DFT results

Formula & Case & Theory & Remark & C_Q(⁶⁷Zn) [MHz] & Asymmetry ηQ of the quadrupole coupling tensor \\
\hline
a-InGaZnO4 at a low density of 5.24 g/cm³ & Zn atom (bonded to 3 O; 2.37 Å from the defect) at an O vacancy (charge 0; the missing O was bonded to 1 Ga and 2 Zn; nearest metals Ga at 1.4 Å, Zn at 1.6 Å, Zn at 2.4 Å, Zn at 3.2 Å and In at 3.5 Å) & r2SCAN & such values missed their lab check; a learned potential made the glass & 47.9 & 0.61 \\